Sr2MgSn (110) (Fm-3m), 14.2-Å-thick slab | DFT-HSE06 | E_vac − EF: 3.05 eV
MgZnSi2O6 (C2/c), (001) surface, 7.4 Å film | N12 | theoretical energy band gap: 2.72 eV
CuGePSe (R3m), neutral P-on-Se antisite, 28-atom cell, from the pure elements | DFT-HSE06 (remark: doubtful: it includes the strain energy of another functional's geometry) | formation enthalpy: 1.12 eV
MoSTe (Imm2) | TASK | theoretical energy band gap: 1.00 eV
AgCu2VSe4 (P-42m), neutral Ag-on-V antisite, 32-atom cell, from the pure elements | r2SCAN+rVV10 | formation enthalpy: 4.79 eV
HfPdSb (Pnma), point defect Cd_Sb, substitution level 1/8 | DFT-PBEsol | D(E) averaged from about 0.4 eV below to about 0.4 eV above EF: 0.438 states/eV per atom
Co2Pt2Cu (Imm2) | EAM (force field) | average volume per atom: 12.6 A^3/atom
Nb4GaC2P (11-20) (P-6m2), 8.0-Å-thick slab | DFT-r2SCAN | mean distance to the closest neighbouring atom: 2.250 Å | height difference between the highest and lowest nuclei in the film: 7.047 Å | shortest interatomic distance: 2.064 Å
HfNAt, point defect C_N in a sheet, substitution level 1/8 | DFT-PBEsol (remark: doubtful) | E_vac − EF: 5.04 eV
Mg3CdO4 (Pmn21), Ga substituting for Cd, 1 in 4 | DFT (LDA) (remark: doubtful: it includes the strain energy of another functional's geometry) | substitution energy E_sub: -1.00 eV
FeSbSe (P21/c) | DFT-PBEsol | average volume per atom: 17.5 A^3/atom
Na2CdGeO4 (I-4), neutral point defect Ge_Cd, calculated in a cell of 40 atoms | DFT-HSE06 | theoretical widest DOS gap near the Fermi level EF: 2.590 eV | theoretical HOMO-LUMO gap: 2.590 eV
HfTiS2Se2 (Pm), two-dimensional crystal, 3L | r2SCAN+D3(BJ) | IP: 5.79 eV
FrCdCl3 (Pm-3m), neutral point defect V_Cd, 40-atom cell, μi = μi(pure element) | DFT-r2SCAN | formation enthalpy: 5.57 eV
Rh5Pt (110) (P4/mmm), 7.6-Å-thick slab | DFT-r2SCAN | E_vac − EF: 5.24 eV
beta-Tm2Si2O7 | DFT-PBEsol (remark: not the ground state) | magnetization M: 0.36 μB/atom